DFT results

We ran r²SCAN on Ir19Al17Si25 [I-4m2] and found that its magnetic moment is 0.0 μ_B/atom.

We ran r²SCAN on a (100)-oriented D8m pentamolybdenum trisilicide surface and found that its work function Φ is 4.1 eV.

When Na3CdOF3 [P4/mmm] is calculated with r²SCAN, the calculated smallest direct band-gap energy Eg,dir is 3.29 eV and the calculated band gap in the presence of spin-orbit coupling is 1.25 eV.

When K5Ti3ON5 [C2] is calculated with r²SCAN, the magnetic moment is 0.0 μ_B/atom.

When H2TeO4 (metatelluric acid) [P2_1/c] is calculated with r²SCAN+D4, the calculated Eg is 2.5 eV.

We ran r²SCAN on the (100) surface of YAg8Al4 [I4/mmm] and found that its γ_surf is 1.1 J/m^2.

We ran r²SCAN+rVV10 on SrScZn3 [R-3m] and found that its volumetric mass density is 4.69 g/cc, its E_compound − E_competing phases is 10 meV/atom, its cohesion energy is 2.58 eV per atom and its density of states at the Fermi energy is 0.61 per eV per atom.

When PbCdO3·H2O [Amm2] is calculated with r²SCAN, the calculated Eg is 0.5 eV.

When LaMoSbO6 [P21/c] is calculated with r²SCAN, the atomic volume is 15 Å3/atom.

We ran r²SCAN, against HSE06's band edges on interstitial Na in forsterite (Mg2SiO4) [Pnma] and found that its donor ionization energy is 0.71 eV and its energy separation between the deepest defect level and the nearest band edge is 0.71 eV.

We ran r²SCAN on the (10-13) surface of ZrPd3 [P63/mmc] and found that its work function Φ is 4.3 eV.

We ran r²SCAN on Tl3Nb4O12 [R-3m] and found that its atomic volume is 16 Å3/atom.

When the (112) surface of Sc4Rh3Sn [P4/mmm] is calculated with RPBE (remark: on (112), next to Rh and Sc), the RPBE activation energy for N2 dissociation from the gas phase is 0.66 eV, the RPBE activation energy for N2* dissociation is 0.86 eV, the N2 dissociation TS energy (RPBE) is 0.66 eV and the DFT-RPBE energy of side-by-side N2 dissociation products is -0.66 eV.

We ran HSE06 on KBa6SrBi3Te3 [R3] and found that its calculated smallest direct band-gap energy Eg,dir is 1.65 eV and its calculated band gap in the presence of spin-orbit coupling is 1.19 eV.

We ran r²SCAN+U on Tl4PbCdV6O24 [C2/m] and found that its atomic volume is 15 Å3/atom.

We ran HSE06 on AgZn2GaS4 [I-42m] and found that its magnetic moment is 0.0 μ_B/atom.